First-principles data

Task: estimate the LAK on r2SCAN geometries result for a Ga atom (neighbours O at 1.83, 1.85 and 1.90 Å; nearest metal Zn at 2.87 Å; 1.69 Å from the defect) with the most spin in its sphere at an O vacancy (charge +1; the missing O was bonded to 1 In, 1 Ga and 1 Zn; nearest metals Ga at 1.7 Å, Zn at 1.9 Å, In at 2.3 Å, Ga at 2.8 Å and Ga at 3.3 Å) in amorphous InGaZnO4 of low density (5.53 g/cm³) (remark: not checked against measurements; a learned potential made the glass; the isotropic part lacks core polarization; this form is never the stable one in HSE06).
Answer: ⁶⁹Ga Fermi-contact hyperfine constant 1643 MHz, principal ⁶⁹Ga hyperfine coupling constant of smallest magnitude 1572 MHz, principal ⁶⁹Ga HFCC (middle in magnitude) 1573 MHz and largest-magnitude ⁶⁹Ga A-tensor principal component 1783 MHz

Q: What does r2SCAN meta-GGA give for a Ga atom (neighbours O at 1.80, 1.88, 1.90 and 1.94 Å; nearest metal Ga at 2.84 Å; 2.12 Å from the defect) at an O vacancy (charge +1; the missing O was bonded to 3 Ga; nearest metals Ga at 1.7 Å, Ga at 2.1 Å, Ga at 2.4 Å, Ga at 2.6 Å and Ga at 3.3 Å) in amorphous Ga2O3 (remark: not checked against measurements; a learned potential made the glass; this method's Ga and In couplings were 30 to 70% too small in two measured radicals; the isotropic part lacks core polarization; this form is never the stable one in HSE06)?
A: The ⁶⁹Ga Fermi-contact hyperfine constant is 126 MHz, the principal ⁶⁹Ga hyperfine coupling constant of smallest magnitude is 110 MHz, the principal ⁶⁹Ga HFCC (middle in magnitude) is 111 MHz and the largest-magnitude ⁶⁹Ga A-tensor principal component is 157 MHz.